Calculated properties

- CaMgS2, (001)-oriented slab, thickness ≈ 8 Å, indices referred to the ordered cell, Cd substituted for the outermost Mg: HISS theoretical band-gap energy 3.89 eV
- chalcopyrite CuGaSe2(110), 5.9 Å slab: SevenNet-0+D3(BJ) (machine-learned potential) surface energy per unit area 0.56 J/m^2